Simulation summary

CuGeAs₂ (110) (space group I4̄2d) by r2SCAN -> work function φ 5.06 eV
Ta₂Mo₅ (112̄6) (space group R3̄m) by r2SCAN -> work function φ 3.79 eV
tungsten tetraboride (101̄0) (space group P6₃/mmc) by r2SCAN -> work function φ 5.37 eV
Sn5Se7 (space group C2/m), (20-1) surface by r2SCAN+rVV10 -> work function φ 4.53 eV